At the r2SCAN level, Ge3Hf5 (space group P63/mcm, no. 193) (-1.5% biaxial strain in the (10-10) plane, other dimensions held) shows an average nearest-neighbor distance of 2.699 angstrom, a shortest Hf–neighbor distance in the first coordination shell of 2.685 angstrom and a longest Hf bond length in the first coordination shell of 3.477 angstrom.